Calculated properties

Ag₉Ga₂Sn (No. 147), neutral Sn_Ga center, 36-atom host supercell | r2SCAN | avg. 1NN radial relaxation around the defect (+ outward, − inward): 0.053 Å | maximum change in position of a host atom: 0.064 Å
ordered Sn₀.₁Ge₀.₂Si₀.₇ (No. 8), neutral V_Si center (site 7 of 7), 30-atom host supercell | PBE | avg. 1NN radial relaxation around the defect (+ outward, − inward): -0.288 Å | maximum change in position of a host atom: 0.468 Å
C₃GeSi₄ (No. 215), neutral Si_Ge center, 32-atom host supercell | PBE | avg. 1NN radial relaxation around the defect (+ outward, − inward): -0.024 Å | maximum change in position of a host atom: 0.024 Å
YSc2InN4 (R3m), neutral Y vacancy, 32-atom cell | PBE | avg. 1NN radial relaxation around the defect (+ outward, − inward): 0.135 Å | maximum change in position of a host atom: 0.157 Å
Al₂CuIr (No. 47), neutral V_Cu center, 32-atom supercell at -3% (100) epitaxial strain | PBE | avg. 1NN radial relaxation around the defect (+ outward, − inward): -0.034 Å | maximum change in position of a host atom: 0.070 Å
Hf3ZrC2N2 (Pm), neutral Zr vacancy, 32-atom cell | PBEsol | avg. 1NN radial relaxation around the defect (+ outward, − inward): 0.078 Å | maximum change in position of a host atom: 0.106 Å
monoclinic O₂Zr, neutral V_O center (3-fold site), 24-atom host supercell | PBE | avg. 1NN radial relaxation around the defect (+ outward, − inward): -0.001 Å | maximum change in position of a host atom: 0.090 Å
CuPt-ordered GaP₀.₅As₀.₅ (No. 160), neutral V_Ga center (next to 1 As and 3 P), 28-atom host supercell | PBEsol | avg. 1NN radial relaxation around the defect (+ outward, − inward): -0.202 Å | maximum change in position of a host atom: 0.353 Å
SrTiO3 (Amm2), neutral O vacancy (5-fold site), 30-atom cell | PBE | avg. 1NN radial relaxation around the defect (+ outward, − inward): 0.048 Å | maximum change in position of a host atom: 0.253 Å
orthorhombic MgN₂Si (No. 33), neutral V_Mg center, 32-atom host supercell | PBE | avg. 1NN radial relaxation around the defect (+ outward, − inward): 0.165 Å | maximum change in position of a host atom: 0.240 Å
Cd5HgS6 (Pm), neutral Cd vacancy (site 3 of 5), 24-atom cell | PBEsol | avg. 1NN radial relaxation around the defect (+ outward, − inward): -0.114 Å | maximum change in position of a host atom: 0.204 Å
C₅PbSi₄ (No. 82), neutral V_C center (4-fold site), 30-atom host supercell | PBEsol | avg. 1NN radial relaxation around the defect (+ outward, − inward): 0.016 Å | maximum change in position of a host atom: 0.050 Å
BiLa₂Sb (No. 166), neutral V_Sb center, 28-atom host supercell | PBEsol | avg. 1NN radial relaxation around the defect (+ outward, − inward): 0.063 Å | maximum change in position of a host atom: 0.064 Å
ordered Sn₀.₂₅Ge₀.₇₅O₂ (No. 65), neutral V_O center (site 2 of 3), 24-atom host supercell | PBEsol | avg. 1NN radial relaxation around the defect (+ outward, − inward): -0.081 Å | maximum change in position of a host atom: 0.319 Å
InGa2As2Sb (Cm), neutral In vacancy, under -1% of biaxial strain in the (001) plane (on the ordered crystal's own axes), 30-atom cell | PBEsol | avg. 1NN radial relaxation around the defect (+ outward, − inward): -0.401 Å | maximum change in position of a host atom: 0.572 Å
NbSi₄Ti₃ (No. 47), neutral Si_Ti center (site 2 of 3), 32-atom host supercell | PBE | avg. 1NN radial relaxation around the defect (+ outward, − inward): 0.029 Å | maximum change in position of a host atom: 0.278 Å